Ir3Zn5 in Cmmm, vacancy: Ir1; r2SCAN, with the LDA for the positron (remark: may be too large); share of the positron within 2 Å of the missing Ir1: 91 %